Computed values

Q: What does GGA-PBE give for SnGe2SeTe2(11-20) surface in P3m1 (4.2 Å thick)?
A: The valence band maximum below the vacuum level is 4.51 eV.

As measured, undoped CuAlTe2 (I-42d) has a band gap of 2.06 eV.
Q: What does PBE+D3(BJ) give for a cadmium-for-aluminum substitution (Cd_Al) in chalcopyrite CuAlTe2 (1/8 substitution)?
A: The theoretical maximum bandgap in the neighbourhood of the Fermi energy is 1.048 eV and the theoretical occupied-unoccupied gap is 0.000 eV.

Q: What does GGA-PBEsol give for Ir2PdNiGe4 in Pm?
A: The formation energy from the elements is -0.40 eV atom⁻¹.

Task: estimate the PET-OMat-S (machine-learned potential) result for a ruthenium-for-copper substitution (Ru_Cu) in LaCu2Ge2 in I4/mmm (1/10 substitution).
Answer: substitution energy E_sub 0.18 eV